Simulation summary

1T-Gd2CCl2 (space group P-3m1) by LDA+U → total magnetic moment per atom 2.80 Bohr magnetons per atom
tetragonal calcium vanadium nickel arsenide CaVNiAs2 (space group #119) by DFT-HSE06 → total magnetic moment per atom 0.25 Bohr magnetons per atom
Ca2CoO3 (space group P-3m1), on the lattice of Ca2MnO3 by optB88-vdW → total magnetic moment per atom 0.50 Bohr magnetons per atom
monoclinic GeCu2O4 (space group #15), +2.4% uniaxial deformation along [100] by DFT-HSE06 → total magnetic moment per atom 0.00 Bohr magnetons per atom